| compound | symmetry | case | method | remark | formation energy with the Fermi level at midgap [eV] |
|---|---|---|---|---|---|
| Al4SnO7 | Pmn21 | Cl on O's site, site 4b at 0.15 0.2 0.66, in the growth that favours it most | r2SCAN with HSE06 band edges | further charges may be stable | 1.19 |